Computed values

Crystal; Space group; Case; Functional; Remark; Result
non-polar orthorhombic (Pbcn) HfO2 with N on 3.12% of the anion sites and H on 3.12% of the anion sites; -; variable-cell relaxation to zero stress, Hf32O60N2H2 supercell; LDA; not checked against measurements; "pseudocubic short-axis length 4.910 Å; median of the three pseudocubic lattice parameters 5.135 Å; longest pseudocubic axis 5.602 Å"
aqueous cleavage of the Si-O bond of SiF-O at a corner of the cube Si8O12, whose other corners bear H (a cluster model of SiO2) by acid hydrolysis with H3O⁺; -; extra explicit waters: 3, etchant: 1 M, mechanism: associative; LC-ωPBE-D3(BJ)/SMD//B3LYP-D4; "this method missed its lab check; probably too high, as the hydronium must stay beside the bond"; "Gibbs free energy barrier at 25 °C (largest rise from the reactants or any preceding minimum) 106.1 kJ/mol; base-10 logarithm of the per-bond Eyring rate in s⁻¹ at 25 °C and an etchant concentration of 1 mol L⁻¹ -5.8"
4H-silicon carbide; -; (Ge_Si + S_C) complex, at h-C and h-Si lattice sites, total magnetization 1 μB for q = +1 and 0 μB for q = 0; HSE06; the pair isn't bound at some charges; "mass-weighted lattice relaxation ΔQ between the +1 and 0 charge states 1.22 amu^½ Å; largest single-atom relaxation between charge states +1 and 0 0.18 Å"
Co; P63/mmc; free-standing 0.79 nm thick (0001) film, 4 atomic layers, with 9.6 H atoms/nm² adsorbed in an ordered layer on the top face, 300 K, current along [11-20]; r2SCAN on rescaled PBEsol geometries; not checked against measurements; "width-normalised Sharvin conductance GSh/W 7.59 G₀/nm; Sharvin conductance per unit area 0.736 ×10¹⁵ S/m²; ballistic conductance per unit area normalised by its bulk value 0.693; conductivity relative to bulk at the same constant relaxation time 0.640; ratio of majority-spin to total ballistic conductance 52 %"
gaseous Re(CH3O)Cl4; -; -; ωB97M-V//ωB97X-D3(BJ); "the singlet is spin-contaminated, so the true gap may be twice this; strong spin-orbit coupling is left out"; ΔE(triplet → singlet) 31.4 kJ/mol
bare InP(110) following bromine adsorption, 1.4 × 10¹⁴ cm⁻² Br added; -; reaction 1/2 Br2(g) → Br(surface), periodic surface cell, 1.47 nm² in area; RPBE//r2SCAN+rVV10; r2SCAN+rVV10 missed its lab check on metals; integral reaction energy at this coverage, averaged from zero coverage -1.03 eV
cuprite copper(I) oxide; -; (Na_Cu + Zn_Cu) complex, minimum-energy configuration at every charge state; HSE06; not checked against measurements; "relaxation volume of the defect with charge +1, electron chemical potential at the VBM 10.5 Å³; relaxation volume ΔV_rel of the +1 charge state, Fermi energy at the conduction band edge 14.4 Å³; lower bound over defect orientations of the formation energy change per unit tensile biaxial strain in the (001) plane, charge +1, Fermi level at VBM -25 meV/%; biaxial strain coefficient of the defect formation energy ((001) plane, tensile positive), highest value over all orientations, charge state +1, Fermi energy at the valence-band edge -22 meV/%; strain derivative of the defect formation energy for uniaxial stress along [110] (tensile strain positive), charge state +1, EF at the VBM, minimum over defect orientations -26 meV/%; upper limit over orientations of the formation energy vs. tensile strain slope, uniaxial stress along [110], charge +1, Fermi energy at the valence band edge 10 meV/%"
monoclinic HfO2; P21/c; N on O's site next to N on O's site, on the O site with 4 Hf neighbours at a mean 2.20 Å and the O site with 4 Hf neighbours at a mean 2.20 Å, net spin 1 μB at charge -1 and 0 μB at charge -2, in a metastable form at charge -2; DD-r2SCAN; "one charge is never the lowest (negative U); the pair isn't bound at some charges; such values missed their lab check"; "vertical optical emission energy, conduction band to defect, charge -1 before capture 2.91 eV; vertical optical transition energy for electron ionization at q = -2 5.16 eV"
a-In–Ga–Zn–O with cation ratio In:Ga:Zn = 1:3:6; -; "H atom (neighbours Ga at 1.55 Å (which has 3 O); nearest O at 2.40 and 2.58 Å) at an O vacancy holding one H (charge 0; as H on metal; the missing O was bonded to 2 Ga and 1 Zn; nearest metals Ga at 1.7 Å, Zn at 2.0 Å, Ga at 2.3 Å, Zn at 3.2 Å and Ga at 3.3 Å)"; r2SCAN; "not checked against measurements; a learned potential made the glass; this form is never the stable one in HSE06"; "¹H isotropic hyperfine coupling constant 3.6 MHz; ¹H hyperfine interaction along the principal axis of weakest coupling 2.5 MHz; principal ¹H hyperfine coupling constant of intermediate magnitude 2.7 MHz; largest-magnitude eigenvalue of the ¹H hyperfine matrix 5.6 MHz"
a-In–Ga–Zn–O with cation ratio In:Ga:Zn = 3:2:1; -; "In atom (bonded to 6 O; 2.79 Å from the defect) at interstitial H (charge +1; as a hydroxyl; nearest metals In at 2.3 Å, In at 2.5 Å, In at 2.6 Å, Zn at 2.7 Å and In at 2.8 Å)"; LAK on r2SCAN geometries; "such values missed their lab check, which had only other elements; a learned potential made the glass"; quadrupole coupling constant C_Q of ¹¹⁵In 226 MHz
SiCl4 adsorbed on Co/Si-terminated CoSi(100) precovered with 3.4 CH2CHCH2 per nm²; -; 1.17 nm² cell; rev-vdW-DF2; this method missed its lab check on clean surfaces; adsorption energy, with more negative values meaning stronger binding -0.37 eV
a-In–Ga–Zn–O with cation ratio In:Ga:Zn = 1:2:1; -; "Ga atom (bonded to 4 O; 3.21 Å from the defect) at interstitial H (charge -1; as H on metal; nearest metals Ga at 1.5 Å, Zn at 2.3 Å, Ga at 3.1 Å, Ga at 3.2 Å and Ga at 3.2 Å)"; r2SCAN; "such values missed their lab check; a learned potential made the glass; usually not the lowest form at this charge"; "⁷¹Ga NMR quadrupolar coupling parameter C_Q 23.7 MHz; EFG asymmetry parameter η 0.73"